1. Ra9Pd6O2 (R-3): r2SCAN net spin moment 0.0 Bohr magnetons per atom
2. monoclinic PtMo2O8 (C2/c): HSE06 net spin moment 0.0 Bohr magnetons per atom